DFT results

Q: What does HSE06 ΔSCF on r2SCAN+rVV10 geometries give for a surface Ga atom (bonded to 4 O, and to N of the adsorbate; 0.7 Å below the adsorbate-free surface's top heavy atom) beside intact adsorbed HfCp(NMe2)3 on InGaZnO4 (amorphous, 6.9 surface OH per nm²) (surface coverage 0.86 nm⁻²) (remark: its lab check passed, but had no case like this; one small patch, and a learned potential made the glass; the surface is metastable, as it has a lower form)?
A: The core-level Ga 2p3/2 binding-energy shift (relative to the substrate's own line) is 0.06 eV.